Simulation summary

MgYInCu [F-43m], on the lattice of MgYAgCu
functional: DFT-PBEsol
computed Eg: 0.00 eV